DFT results

HISS gives a Ge vacancy near the SiO2/strained Si0.75Ge0.25(110) interface (in-plane lattice parameter of Si) (2.8 Å into the Si0.75Ge0.25 from interface 1, at a site bonded to 4 Si) (remark: one site in one model; a metastable level in HSE06; the defect moves or rebonds away from this site; a nearby site is lower; a lower state of another sort isn't counted; its rebonding leaves an atom further out short of a bond; not converged with the cell's size; the same calculation in HSE06 missed its lab check) a (-2/-3) charge transition level above the VBM of Si0.75Ge0.25 of 0.97 eV.
DFT-HSE06 predicts that In on Si's site near the interface of pseudomorphic Si0.75Ge0.25 on Si(001) (3.4 Å into the Si from interface 1) (remark: one site in one model; one charge is only metastable; this method missed its lab check) has a (0/-1) charge transition level above the VBM of Si0.75Ge0.25 of -0.12 eV.